{"compound": "β-PbF₂ (111) facet", "system": "reaction Pb(NMe2)2* → Pb vacancy + Pb(NMe2)2(g) at a top Pb atom (originally bonded to 7 F), 1.35 nm² surface cell", "method": "HSE06-D3(BJ)//r2SCAN+rVV10", "remark": "not checked against measurements; may include a rearrangement of the surface; the vacancy's form may be peculiar to r2SCAN+rVV10", "energy change on desorption of the etch product [eV]": 2.11}
{"compound": "(100) surface of δ-ZnCl₂", "system": "reaction ZnI* + Cl* → Zn vacancy + ZnClI(g) at a top Zn atom (originally bonded to 4 Cl), 1.82 nm² surface cell", "method": "r2SCAN+rVV10", "remark": "not checked against measurements", "energy change on desorption of the etch product [eV]": 2.58}
{"compound": "amorphous SiO₂ presenting 1.4 free OH per nm²", "system": "reaction Si(CF3COO)4* + 4 H* (on O) → Si vacancy holding 4 H + Si(CF3COO)4(g) at a top Si atom (originally bonded to 4 O), 1.45 nm² surface cell", "method": "rev-vdW-DF2//r2SCAN+rVV10", "remark": "not checked against measurements; a state is an ion pair, not a neutral adsorbed molecule; a state may be metastable; another Si also takes a fifth neighbour, which the equation doesn't show; crowded by its periodic images; one patch of a glass that a learned potential made; the site is in a strained three-membered ring; the surface is metastable, as it has a lower form", "energy change on desorption of the etch product [eV]": 1.73}
{"compound": "Cl-terminated m-HfO₂(1̄11) (9.2 Cl nm⁻²)", "system": "reaction Hf(dmpe)* + 4 Cl* → Hf vacancy + HfCl4(dmpe)(g) (dmpe = 1,2-bis(dimethylphosphino)ethane) at a top Hf atom (originally bonded to 4 O and 3 Cl), 1.31 nm² surface cell", "method": "HSE06-D3(BJ)//r2SCAN+rVV10", "remark": "not checked against measurements; includes the strain of a crowded layer; may include a rearrangement of the surface", "energy change on desorption of the etch product [eV]": 2.08}
{"compound": "amorphous-phase ZrF₄", "system": "reaction ZrBr2* + 2 F* → Zr vacancy + ZrF2Br2(g) at a top Zr atom (originally bonded to 6 F), 1.39 nm² surface cell", "method": "HSE06-D3(BJ)//r2SCAN+rVV10", "remark": "not checked against measurements; one site of one small amorphous model", "energy change on desorption of the etch product [eV]": 2.39}
{"compound": "CaF2(111)", "system": "reaction Ca(OCH3)2* → Ca vacancy + Ca(OCH3)2(g) at a top Ca atom (originally bonded to 7 F), 1.52 nm² cell", "method": "r2SCAN+rVV10", "remark": "not checked against measurements", "energy change on desorption of the etch product [eV]": 6.26}
{"compound": "InF3(01-12)", "system": "reaction In(tfac)3* → In vacancy + In(tfac)3(g) (tfac = trifluoroacetylacetonate) at a top In atom (originally bonded to 6 F), 1.17 nm² cell", "method": "RPBE//r2SCAN+rVV10", "remark": "not checked against measurements; a state may be metastable; crowded by its periodic images", "energy change on desorption of the etch product [eV]": -1.51}
{"compound": "MgF₂(110) facet", "system": "reaction Mg(C2H5)2* → Mg vacancy + Mg(C2H5)2(g) at a top Mg atom (originally bonded to 5 F), 1.58 nm² surface cell", "method": "ωB97M-V//r2SCAN+rVV10", "remark": "not checked against measurements", "energy change on desorption of the etch product [eV]": 3.08}
{"compound": "GaF₃(011̄2) surface with one added formula unit of GaF₃", "system": "reaction Ga(OCH3)* + 2 F* → GaF2(OCH3)(g) at the added Ga atom (originally bonded to 6 F), 2.01 nm² surface cell", "method": "ωB97M-V//r2SCAN+rVV10", "remark": "not checked against measurements; a state may be metastable", "energy change on desorption of the etch product [eV]": 3.46}
{"compound": "(112̄0) surface of α-AlF₃", "system": "reaction Al(Me2amd)3* → Al vacancy + Al(Me2amd)3(g) (Me2amd = N,N'-dimethylacetamidinate) at a top Al atom (originally bonded to 5 F), 1.39 nm² surface cell", "method": "RPBE//r2SCAN+rVV10", "remark": "not checked against measurements; a state may be metastable", "energy change on desorption of the etch product [eV]": -0.61}
{"compound": "clean CoO(100)", "system": "reaction CoCl2(NH3)* + 2 H* (on O) → Co vacancy holding 2 H + CoCl2(NH3)(g) at a top Co atom (originally bonded to 5 O), 1.42 nm² surface cell", "method": "HSE06-D3(BJ)//r2SCAN+rVV10", "remark": "not checked against measurements; a structure isn't fully relaxed", "energy change on desorption of the etch product [eV]": 3.03}
{"compound": "fluorinated (1̄11) surface of monoclinic ZrO₂ with 18.0 F atoms per nm²", "system": "reaction ZrBr4* → Zr vacancy + ZrBr4(g) at a top Zr atom (originally bonded to 6 F; already out on the surface, 6.4 Å from its lattice site), with surface reconstruction, 1.33 nm² surface cell", "method": "HSE06-D3(BJ)//r2SCAN+rVV10", "remark": "not checked against measurements; a state may be metastable; the surface has many rebuilt forms, and lower ones may exist; the surface is metastable, as it has a lower form", "energy change on desorption of the etch product [eV]": 2.39}